DFT results

1. I41/amd TiO$_2$ (anatase) as a freestanding (101) slab 4 cation layers thick, (2×1) surface cell of 39 Å², 2 HCl adsorbed per side: PBEsol on r2SCAN+rVV10 geometries (remark: not checked against measurements; these methods wrongly put other TiO2 phases below rutile) E$_{rel}$ (refs. bulk P42/mnm rutile and free HCl, 0 K) -145.1 meV per cation, excess energy of the underlying bulk polymorph over bulk rutile (P42/mnm) -63.4 meV per cation